Computed values

- GaAl4PAs4 (R3m), +2% biaxial strain in the (0001) plane, other dimensions held: GGA-PBE (remark: doubtful) mean electronic dielectric constant ε$_∞$ 10.31, long-wavelength index of refraction (isotropic average) 3.211
- In$_4$Al$_2$P$_3$As$_3$ (Pmm2), -2% biaxial strain in the (001) plane: GGA-PBEsol V/N 24.4 Å³ per atom
- zinc silicon nitride (R3m), -2.25% uniaxial strain along [11-20]: GGA-PBEsol a 3.061 angstrom, length of lattice vector c 15.55 angstrom, crystallographic density D$_x$ 4.874 g/cm³, mean nearest-neighbor separation 1.771 angstrom, shortest center-to-vertex distance in the N coordination polyhedron 1.651 angstrom, longest N bond length in the first coordination shell 2.089 angstrom
- NaNdS$_2$ (R$\bar{3}$m), +0.5% biaxial strain in the (0001) plane: r2SCAN0+D4 net magnetization 0.75 μB per atom
- MoRu (P$\bar{6}$m2): GGA-PBEsol (remark: without LO-TO splitting) maximum zone-center phonon frequency (no LO-TO splitting) 162 cm⁻¹
- SnSi$_3$C$_4$ (Pmm2): PET-MAD-S 1.6 (machine-learned potential) ΔH$_f$ 0.01 eV per atom
- NiTi$_2$S$_2$Se$_2$ (Cm), -3% uniaxial strain along [100], other dimensions held: PET-OMat-S (machine-learned potential) energy relative to the unstrained structure 7.344 meV atom⁻¹, uniaxial stress σ (positive in tension) -4.714 GPa
- Sr$_2$ZrSnO$_6$ (P4/mmm): GGA-PBE (remark: doubtful: it includes the strain energy of another functional's geometry) ΔH$_f$ -2.66 eV per atom